DFT results

K1 Np1 O8 S2 (space group P-1, No. 2) / r2SCAN / magnetisation: 0.29 T
ScRhAgAu (space group Pmmm) / r2SCAN / elastic constant (C11): 223 GPa / elastic constant (C12): 126 GPa / elastic constant (C13): 119 GPa / elastic constant (C22): 217 GPa / elastic constant (C23): 109 GPa / elastic constant (C33): 210 GPa
Ba2PdPoO6 (space group Fm-3m) / r2SCAN / electrons per atom (filled shells, Ba 5p): 5.9 / band centre from the valence band top (filled shells, Ba 5p): -11.72 eV / electrons per atom (filled shells, Pd 4d): 7.9 / band centre from the valence band top (filled shells, Pd 4d): -3.79 eV / electrons per atom (filled shells, Po 6p): 1.5 / band centre from the valence band top (filled shells, Po 6p): -5.91 eV
Al1 Pd1 Ti2 (space group Cmmm, No. 65) / r2SCAN / energy of formation: -0.50 eV per atom